Computed values

TaNb4Si3 [C2/c], In substituting for Si (next to 8 Nb and 2 Si), 1 in 12 by HSE06 => density of states N(E) averaged over approximately E_F ± 0.4 eV 0.425 states/eV per atom
Ti2Ge [I4/mmm], Ge-site Sn, 1 in 10 by HSE12s => density of states N(E) averaged over approximately E_F ± 0.4 eV 0.791 states/eV per atom
Ca2AuCu3Ge4 [P-4m2], neutral Ca vacancy, 30-atom cell by r²SCAN+SOC => density of states N(E) averaged over approximately E_F ± 0.4 eV 0.405 states/eV per atom
Sr11Ca [P4/mmm] by SCAN+rVV10 => density of states N(E) averaged over approximately E_F ± 0.4 eV 1.229 states/eV per atom
Hf5TiC3N3 [P3m1], C-site B (site 1 of 3), 1 in 9 by HSE06 => density of states N(E) averaged over approximately E_F ± 0.4 eV 0.188 states/eV per atom
MgTi4S8 [R-3m], Se substituting for S (4-fold site), 12.5% Se by r²SCAN+D3(BJ) => density of states N(E) averaged over approximately E_F ± 0.4 eV 0.479 states/eV per atom
Hf2Zr2S5Te3 [P1] by r²SCAN+rVV10+SOC => density of states N(E) averaged over approximately E_F ± 0.4 eV 0.171 states/eV per atom
C40 NbSi2 [P6222] by LDA => density of states N(E) averaged over approximately E_F ± 0.4 eV 0.324 states/eV per atom
MgPtGa3 [I4mm], Mg-site Li, 11.1% Li by HSEsol => density of states N(E) averaged over approximately E_F ± 0.4 eV 0.278 states/eV per atom
Zr3TiN [R-3m], O substituting for N, 1 in 7 by HSE06 => density of states N(E) averaged over approximately E_F ± 0.4 eV 0.714 states/eV per atom
Sr2Pd4ZnP3 [C222], Pd-site Li (site 1 of 3), 1 in 12 by rev-vdW-DF2 => density of states N(E) averaged over approximately E_F ± 0.4 eV 0.446 states/eV per atom
δ-Pd2Al3 by rVV10 => density of states N(E) averaged over approximately E_F ± 0.4 eV 0.239 states/eV per atom